We ran HSE on Mn$_2$PdTa$_3$ in P4/mmm, tetragonal and found that its calculated energy band gap is 0.00 eV.
We ran r²SCAN on B$_6$LaY$_2$ in R$\bar{3}$m, rhombohedral and found that its atomic volume is 12.9 Å^3/atom.
We ran rVV10 on C$_{17}$Fe$_5$O$_{16}$Pd in P$\bar{1}$, triclinic and found that its atomic volume is 14.4 Å^3/atom.
When AlSbSe in P2$_1$/m, monoclinic is calculated with HSE06+D3, the atomic volume is 30.0 Å^3/atom.
When CsAgCdSe2 in I-4m2 (on the lattice of CsAgCdTe2) is calculated with GGA-PBEsol, the reflectance (589 nm) is 22.18 %, the RI at 589 nm is 2.702, the imaginary part of the refractive index at 589 nm is 0.429, the RI at 193 nm is 1.347, the imaginary part of the refractive index at 193 nm is 2.078 and the absorption edge at α = 10 μm⁻¹ is 2.569 eV.
When Cd3SbBr3 in Pm-3m is calculated with SCAN, the calculated energy band gap is 0.00 eV.
We ran GGA-PBEsol on Ag$_2$AlBiSe$_4$ in C2/m, monoclinic and found that its calculated energy band gap is 0.00 eV.
When Cl$_2$HgPb$_2$S$_2$ in C2/m, monoclinic is calculated with HSE, the calculated min. direct gap is 3.271 eV.
We ran GGA-PBEsol on Al$_2$BaHfO$_6$ in R$\bar{3}$, rhombohedral and found that its conduction-band effective mass is 0.55 m_0.
When CdLiPtV in F$\bar{4}$3m, cubic is calculated with HSE, the Poisson's ratio (Voigt–Reuss–Hill average) is 0.359, the longitudinal sound velocity v$_l$ (polycrystalline) is 4.378 km/s, the v$_t$ (polycrystal) is 2.050 km/s and the θ$_D$ from the mean sound velocity is 279.6 K.
When Pb3STeSe in C2/m (-2.4% biaxial strain parallel to (100)) is calculated with r²SCAN, the atomic volume is 29.5 Å^3/atom.
We ran PET-OMat-S (machine-learned potential) on B$_2$Ni$_3$ in Immm, orthorhombic and found that its bulk modulus B$_0$ is 244 GPa.